Calculated properties

Crystal & Space group & Case & Method & Remark & Result \\
\hline
Ta2WV3C6 & C2/m, #12 & neutral missing vanadium atom (Va_V) (site 1 of 2), 24-atom cell & DFT-HSE06 & - & density of states within about 0.4 eV of the Fermi energy 0.341 states/eV per atom \\
ordered Mg0.75Cd0.25HfBi & Amm2, #38 & - & DFT-PBEsol & - & density of states within about 0.4 eV of the Fermi energy 0.456 states/eV per atom; enthalpy of mixing ΔH_mix from the I4/mmm end members MgHfBi and CdHfBi 2.454 meV/atom \\
La2PtAuZn4 & Amm2, #38 & cobalt substituting for platinum (Co_Pt), 1 in 4 & WC & - & density of states within about 0.4 eV of the Fermi energy 0.556 states/eV per atom \\
TaNb4CN4 & I4mm, #107 & neutral missing nitrogen atom (v_N) (site 3 of 4), 50-atom cell & r2SCAN+SOC & doubtful: the average over energy may be far from the value at the Fermi level itself, and can even change the other way & density of states within about 0.4 eV of the Fermi energy 0.348 states/eV per atom \\
Pt3SSe3Te2 & Cm, #8 & bismuth substituting for tellurium (Bi_Te) (site 2 of 2), 1 in 12 & rev-vdW-DF2 & - & density of states within about 0.4 eV of the Fermi energy 0.255 states/eV per atom \\
Au4Ag & I4/m, #87 & zinc substituting for silver (Zn_Ag), 25% Zn & r2SCAN+SOC & - & density of states within about 0.4 eV of the Fermi energy 0.287 states/eV per atom \\
IrSn2 & Fm-3m, #225 & - & r2SCAN+SOC & - & density of states within about 0.4 eV of the Fermi energy 0.395 states/eV per atom \\
Cu4Ni & I4/m, #87 & - & MS-PBEl & - & density of states within about 0.4 eV of the Fermi energy 0.509 states/eV per atom \\
Zr3Pd2Zn7 & C2/m, #12 & yttrium substituting for zirconium (Y_Zr) (15-fold site), 1 in 9 & DFT-HSE06 & - & density of states within about 0.4 eV of the Fermi energy 0.599 states/eV per atom \\
Si2CGe & Pmc2_1, #26 & neutral missing silicon atom (v_Si) (site 2 of 4), 32-atom cell & DFT-r2SCAN & - & density of states within about 0.4 eV of the Fermi energy 0.147 states/eV per atom \\
RhAgCu5Ta & P4/mmm & - & DFT-PBEsol & doubtful: the cells may differ in a second way, such as a distortion that only some of them made, so their differences needn't come from the stated change & density of states within about 0.4 eV of the Fermi energy 0.687 states/eV per atom \\
LaRh3Ga2 & P6/mmm, #191 & mercury substituting for gallium (Hg_Ga), 8.33% Hg & r2SCAN+SOC & - & density of states within about 0.4 eV of the Fermi energy 0.499 states/eV per atom \\
Nb2Pt3S6Se4 & P3m1, #156 & - & rVV10 & - & density of states within about 0.4 eV of the Fermi energy 0.357 states/eV per atom \\
Zr4Co7Ge6 & Im-3m & Sn substituting for Ge, 1 in 12 & r2SCAN+SOC & - & density of states within about 0.4 eV of the Fermi energy 0.538 states/eV per atom \\
TaMo3S6Se2 & P-6m2, #187 & chlorine substituting for selenium (Cl_Se), 1 in 8 & r2SCAN+D3(BJ) & - & density of states within about 0.4 eV of the Fermi energy 0.140 states/eV per atom \\
TiNi2Al & P6_3/mmc, #194 & - & DFT-r2SCAN & - & density of states within about 0.4 eV of the Fermi energy 0.635 states/eV per atom \\
Sc7Ge2Te2 & Imm2, #44 & - & DFT-PBEsol & - & density of states within about 0.4 eV of the Fermi energy 1.023 states/eV per atom \\
Ta5Mo4Fe & P4/mmm, #123 & - & DFT-PBEsol & - & density of states within about 0.4 eV of the Fermi energy 0.675 states/eV per atom; spin polarisation near the Fermi level 6.51 %; maximum site-projected spin moment 0.942 μB \\
CaPtGe & Imm2, #44 & - & HISS & - & density of states within about 0.4 eV of the Fermi energy 0.285 states/eV per atom \\
La4PdPSe2 & P2/m, #10 & - & rev-vdW-DF2 & - & density of states within about 0.4 eV of the Fermi energy 0.675 states/eV per atom \\
cubic Pt3Al & - & titanium substituting for platinum (Ti_Pt), 16.7% Ti & WC & - & density of states within about 0.4 eV of the Fermi energy 0.795 states/eV per atom \\
NbW4Mo5 & P4/mmm & neutral Nb vacancy, 40-atom cell & r2SCAN+SOC & - & density of states within about 0.4 eV of the Fermi energy 0.576 states/eV per atom \\
In2Au2Sn & P-3m1, #164 & lithium substituting for gold (Li_Au), 1 in 12 & r2SCAN+SOC & - & density of states within about 0.4 eV of the Fermi energy 0.368 states/eV per atom \\
TiNbWN3 & P-6, #174 & neutral missing nitrogen atom (v_N), 36-atom cell & DFT-HSE06 & - & density of states within about 0.4 eV of the Fermi energy 0.135 states/eV per atom \\
Zr2InGa2 & P4/mbm, #127 & lead substituting for gallium (Pb_Ga), 1 in 12 & v2-sregTM & - & density of states within about 0.4 eV of the Fermi energy 0.529 states/eV per atom \\
RhSn2 & I4/mcm, #140 & - & optPBE-vdW & - & density of states within about 0.4 eV of the Fermi energy 0.395 states/eV per atom \\
ZrTiSn2S8 & P2/m & As substituting for S (next to 2 Sn and 1 Zr), 1 in 16 & r2SCAN+SOC & - & density of states within about 0.4 eV of the Fermi energy 0.240 states/eV per atom \\
1T-tantalum disulfide & P-3m1, #164 & iodine substituting for sulfur (I_S), 12.5% I & HSEsol+SOC & - & density of states within about 0.4 eV of the Fermi energy 0.343 states/eV per atom \\
Zr3TiV6Ir2 & R3m & - & BEEF-vdW & - & density of states within about 0.4 eV of the Fermi energy 0.920 states/eV per atom; enthalpy of mixing ΔH_mix from the R-3m end members Zr2V3Ir and Ti2V3Ir 5.457 meV/atom \\
Ba4GaO & Pmn21 & neutral O vacancy, 24-atom cell & DFT-HSE06 & - & density of states within about 0.4 eV of the Fermi energy 0.745 states/eV per atom \\
Ti3MnRh2 & P4/mmm, #123 & neutral missing manganese atom (v_Mn), 24-atom cell & r2SCAN+rVV10 & - & density of states within about 0.4 eV of the Fermi energy 0.698 states/eV per atom \\
TiTa2VC3 & R3m, #160 & neutral vanadium antisite on the tantalum site (site 2 of 2), 28-atom cell & HISS & - & density of states within about 0.4 eV of the Fermi energy 0.395 states/eV per atom \\